Computed values

| Formula | Symmetry | System | Functional | Remark | Result |
|---|---|---|---|---|---|
| ordered InSe₀.₇₅S₀.₂₅ | - | two-dimensional crystal | HSE12s | - | theoretical largest E_g near the Fermi energy 2.401 eV; theoretical energy gap between occupied and unoccupied states 2.401 eV |
| W₂TiMoS₈ | P3m1, no. 156 | neutral W-on-Ti antisite defect, 48-atom host supercell, chemical potentials taken from the elemental phases | HSE06+D3(BJ) | doubtful: it includes the strain energy of another functional's geometry | formation energy E_f 2.1 eV |
| InAl4P4As | Imm2 | - | r2SCAN | - | lattice constant a 3.952 Å; unit cell dimension b 3.962 Å; length of lattice vector c 28.04 Å |
| (101̄1)-oriented PtAg₂ surface | P3̄m1, no. 164 | 11.4 Å slab | r2SCAN+SOC | - | work function Φ 4.5 eV |
| (110)-oriented Y₂CoZn surface | P4/mmm, no. 123 | 7.2 Å slab | HSE06 | doubtful | DOS within ~0.2 eV of E_F 0.634 states/eV per atom |
| Ni₅Si₂ | P2/m, no. 10 | - | optB86b-vdW | - | DOS within ~0.4 eV of E_F 0.597 states/eV per atom |
| Mg2ZnN2 | C2/m | (100) surface, 13.9 Å film | PBEsol | - | valence band maximum below the vacuum level 4.3 eV |
| strontium pyrotantalate | Cmcm, no. 63 | H replacing O (site 4 of 5), 1/28 substitution | r2SCAN+D3(BJ) | - | ΔE_sub 5.3 eV |